{"compound": "Rh2CuZn3", "space_group": "P4/mmm", "method": "DFT (r2SCAN)", "hyperbolic bandwidth [eV]": 0.00, "absorptive part ε2 of the interband dielectric function averaged from 800 to 2500 nm": 25}
{"compound": "ScAg₂Zn", "space_group": "No. 119", "method": "DFT (r2SCAN)", "hyperbolic bandwidth [eV]": 0.00, "absorptive part ε2 of the interband dielectric function averaged from 800 to 2500 nm": 31}
{"compound": "CaIrZn3", "space_group": "Cmcm", "method": "DFT (r2SCAN)", "hyperbolic bandwidth [eV]": 0.00, "absorptive part ε2 of the interband dielectric function averaged from 800 to 2500 nm": 42}
{"compound": "Sr₂NiRhGe₂", "space_group": "No. 72", "method": "r2SCAN+rVV10", "hyperbolic bandwidth [eV]": 0.00, "absorptive part ε2 of the interband dielectric function averaged from 800 to 2500 nm": 25}